r2SCAN ΔSCF on r2SCAN+rVV10 geometries run on a-SiO2 (4.1 OH/nm²), C atom (in C11H24N3Zr; bonded to H, 2 C and Zr; one of 5 alike) of reacted ZrCp(NMe2)3 (turned into C11H24N3Zr (with H from the slab, on O)), coverage 0.69 per nm² (remark: not checked against measurements; one small patch, and a learned potential made the glass; the surface is metastable, as it has a lower form; other products may be lower) finished: core-level C 1s binding-energy shift (relative to C bonded to H, 2 C and Zr in gaseous ZrCp(NMe2)3) = -0.09 eV, initial-state part of the C 1s shift (relative to C bonded to H, 2 C and Zr in gaseous ZrCp(NMe2)3) = 0.45 eV, final-state (screening) part of the C 1s shift (relative to C bonded to H, 2 C and Zr in gaseous ZrCp(NMe2)3) = -0.54 eV
RPBE ΔSCF on r2SCAN+rVV10 geometries run on clean (0001) surface of ruthenium, C atom (in C2H6Al; bonded to 3 H and Al, and to Ru of the surface) of the adsorbed product of the step AlMe3 → AlMe2* + Me*, coverage 0.99 per nm² (remark: not checked against measurements; the product may have lower forms) finished: chemical shift of the carbon 1s binding energy relative to carbon bound to 3 H and Al in vapour-phase trimethylaluminium, after adding the work function that the surface has before adsorption = -0.94 eV
RPBE ΔSCF on r2SCAN+rVV10 geometries run on RuAl(110) (clean surface), C atom (bonded to 3 H and N; one of 3 alike) of intact adsorbed AlH3(NMe3), coverage 1.00 per nm² (remark: not checked against measurements; partly dissociated, with a bond stretched by over 18%; the hole is probably overscreened in this small cell; a charge-transfer final state, so the main line may lie higher) finished: core-level C 1s binding-energy shift (relative to C bonded to 3 H and N in gaseous AlH3(NMe3), after adding the adsorbate-free surface's work function) = -0.71 eV
RPBE ΔSCF on r2SCAN+rVV10 geometries run on bare NiAl(110), C atom (bonded to O and Ni, and to Ni of the surface; one of 2 alike) of intact adsorbed Ni(CO)4, coverage 1.08 per nm² (remark: not checked against measurements; partly dissociated, with a bond stretched by over 18%; at best metastable, as a reacted form is lower) finished: C 1s CLS with the bare substrate's work function added, vs. gaseous Ni(CO)4 (C site bonded to O and Ni) = -3.10 eV
PBEsol ΔSCF on r2SCAN+rVV10 geometries run on clean (111) surface of copper, C atom (bonded to 2 H, C and S) of intact adsorbed BuSH, coverage 1.14 per nm² (remark: not checked against measurements) finished: core-level C 1s binding-energy shift (relative to C bonded to 2 H, C and S in gaseous BuSH, after adding the adsorbate-free surface's work function) = -1.13 eV
RPBE ΔSCF on r2SCAN+rVV10 geometries run on TiN(100) (clean surface), C atom (bonded to 2 C and O, and to Ti of the surface) of intact adsorbed hexafluoroacetylacetone (enol), coverage 0.86 per nm² (remark: not checked against measurements; at best metastable, as a reacted form is lower) finished: core-level C 1s binding-energy shift (relative to C bonded to O and 2 C in gaseous Hhfac, 1.31, 1.36 and 1.52 Å from its heavy neighbours, after adding the adsorbate-free surface's work function) = -5.51 eV
PBEsol ΔSCF on r2SCAN+rVV10 geometries run on GaAs(110) (clean surface), C atom (in C3H9Si; bonded to 3 H and Si; one of 3 alike) of the adsorbed product of the step SiMe3(NMe2) → SiMe3* + NMe2*, coverage 0.74 per nm² (remark: not checked against measurements; the product may have lower forms) finished: ΔBE(C 1s) vs. C bonded to 3 H and 1 Si in Me3SiNMe2(g) = -0.80 eV
r2SCAN ΔSCF on r2SCAN+rVV10 geometries run on bare Mo(110), C atom (bonded to H, O and C, and to 2 Mo of the surface) of intact adsorbed butanal, coverage 0.89 per nm² (remark: not checked against measurements) finished: core-level C 1s binding-energy shift (relative to C bonded to H, O and C in gaseous butanal, after adding the adsorbate-free surface's work function) = -3.52 eV, initial-state part of the C 1s shift (relative to C bonded to H, O and C in gaseous butanal, after adding the adsorbate-free surface's work function) = 0.51 eV, final-state (screening) part of the C 1s shift (relative to C bonded to H, O and C in gaseous butanal, after adding the adsorbate-free surface's work function) = -4.03 eV
PBEsol ΔSCF on r2SCAN+rVV10 geometries run on clean (010) face of orthorhombic NiSi (Pnma, shortest axis b), C atom (bonded to 3 H and Ga; one of 2 alike) of intact adsorbed GaMe3, coverage 0.89 per nm² (remark: not checked against measurements; the thin slab distorts; the surface is metastable, as it has a lower form; at best metastable, as a reacted form is lower) finished: C 1s core-level shift relative to C bonded to 3 H and Ga in gas-phase GaMe3, with the work function of the adsorbate-free surface added = -1.70 eV
PBEsol ΔSCF on r2SCAN+rVV10 geometries run on hydroxylated monoclinic ZrO2(-111) surface (4.5 bridging OH/nm²), C atom (in C5HF6O2; bonded to H and 2 C) of reacted hexafluoroacetylacetone (enol) (split into C5HF6O2 (on Zr) and H (on O)), coverage 0.75 per nm² (remark: not checked against measurements; other products may be lower) finished: C 1s XPS chemical shift with respect to gaseous hfacH (C bonded to H and 2 C) = -1.71 eV
r2SCAN ΔSCF on r2SCAN+rVV10 geometries run on β-Si3N4(0001) slab terminated by 6.0 NH2 and 6.0 NH per square nanometer of surface, C atom (bonded to H, O and 2 C; one of 4 alike) of intact adsorbed Ti(OiPr)4, coverage 0.67 per nm² (remark: not checked against measurements) finished: core-level C 1s binding-energy shift (relative to C bonded to H, O and 2 C in gaseous Ti(OiPr)4) = -1.17 eV, initial-state part of the C 1s shift (relative to C bonded to H, O and 2 C in gaseous Ti(OiPr)4) = -0.33 eV, final-state (screening) part of the C 1s shift (relative to C bonded to H, O and 2 C in gaseous Ti(OiPr)4) = -0.84 eV
PBEsol ΔSCF on r2SCAN+rVV10 geometries run on a-Al2O3 (7.2 OH/nm²), C atom (in a molecule with no bond to the surface; bonded to H and 2 C; one of 5 alike) of intact adsorbed PhSH, coverage 0.90 per nm² (remark: not checked against measurements; one small patch, and a learned potential made the glass; the surface is metastable, as it has a lower form) finished: core-level C 1s binding-energy shift (relative to C bonded to H and 2 C in gaseous PhSH, 1.39 and 1.40 Å from its heavy neighbours) = -0.26 eV
RPBE ΔSCF on r2SCAN+rVV10 geometries run on p(2×2)-O/Ir(111) (0.25 ML, fcc hollow), C atom (bonded to 2 H, C and Al; one of 3 alike) of intact adsorbed AlEt3, coverage 0.98 per nm² (remark: not checked against measurements; at best metastable, as a reacted form is lower) finished: core-level C 1s binding-energy shift (relative to C bonded to 2 H, C and Al in gaseous AlEt3, after adding the adsorbate-free surface's work function) = -1.20 eV
HSE06 ΔSCF on r2SCAN+rVV10 geometries run on hydroxylated monoclinic HfO2(-111) surface (2.3 terminal OH/nm², 2.3 bridging OH/nm²), C atom (bonded to H and 2 N) of intact adsorbed imidazole, coverage 0.76 per nm² (remark: not checked against measurements) finished: core-level C 1s binding-energy shift (relative to C bonded to H and 2 N in gaseous imidazole) = 0.39 eV
PBEsol ΔSCF on r2SCAN+rVV10 geometries run on bare W(110), C atom (bonded to H, 2 C and Hf; one of 5 alike) of intact adsorbed HfCp(NMe2)3, coverage 0.88 per nm² (remark: not checked against measurements; the hole is probably overscreened in this small cell; a charge-transfer final state, so the main line may lie higher) finished: core-level C 1s binding-energy shift (relative to C bonded to H, 2 C and Hf in gaseous HfCp(NMe2)3, after adding the adsorbate-free surface's work function) = 0.12 eV
HSE06 ΔSCF on r2SCAN+rVV10 geometries run on hydroxylated w-ZnO(0001) with a bridging OH coverage of 5.6 nm⁻², C atom (in C6H18HfN3; bonded to 3 H and N; one of 6 alike) of the adsorbed product of the step O-H* + Hf(NMe2)4 → O-Hf(NMe2)3* + HNMe2, coverage 0.92 per nm² (remark: not checked against measurements; the slab has an unscreened polarization field; the product may have lower forms) finished: core-level shift (CLS) of C 1s referenced to the C atom with 3 H and one N as nearest neighbors in an isolated Hf(NMe2)4 molecule = -1.97 eV
PBEsol ΔSCF on r2SCAN+rVV10 geometries run on bare Co(0001), C atom (in C4H10Al; bonded to 3 H and C; one of 2 alike) of reacted AlEt3 (split into C4H10Al (on Co) and C2H5 (on Co)), coverage 1.19 per nm² (remark: not checked against measurements; other products may be lower) finished: core-level C 1s binding-energy shift (relative to C bonded to 3 H and C in gaseous AlEt3, after adding the adsorbate-free surface's work function) = -1.02 eV
r2SCAN ΔSCF on r2SCAN+rVV10 geometries run on bare Si(100), with buckled dimers (p(2×2)), C atom (bonded to 3 H and O) of intact adsorbed MeOH, coverage 0.85 per nm² (remark: not checked against measurements; less sure, as electrons probably drifted into a level that the hole pulls down) finished: BE(C 1s) − BE(1s of C bonded to 3 H and O in gaseous MeOH) = -0.21 eV, final-state (screening) part of the C 1s shift (relative to C bonded to 3 H and O in gaseous MeOH) = -2.42 eV
HSE06 ΔSCF on r2SCAN+rVV10 geometries run on (001)-oriented anatase TiO2 after surface hydroxylation (4.7 × 10¹⁴ terminal OH groups/cm²), C atom (in C6H6N; bonded to H and 2 C; one of 5 alike) of the adsorbed product of the step OH* + aniline → NHPh* + H2O, coverage 0.78 per nm² (remark: not checked against measurements; the real surface's full reconstruction is left out; the product may have lower forms) finished: core-level C 1s binding-energy shift (relative to C bonded to H and 2 C in gaseous aniline, 1.39 and 1.40 Å from its heavy neighbours) = -0.60 eV
r2SCAN ΔSCF on r2SCAN+rVV10 geometries run on InP(110) (clean surface), C atom (in CH3; bonded to 3 H, and to In of the surface) of reacted GaMe3 (split into C2H6Ga (on P) and CH3 (on In)), coverage 0.68 per nm² (remark: not checked against measurements; other products may be lower) finished: ΔE_B(C 1s) relative to gas-phase TMGa (C bound to 3 H and Ga) = -1.69 eV, initial-state part of the C 1s shift (relative to C bonded to 3 H and Ga in gaseous GaMe3) = 0.40 eV, final-state (screening) part of the C 1s shift (relative to C bonded to 3 H and Ga in gaseous GaMe3) = -2.09 eV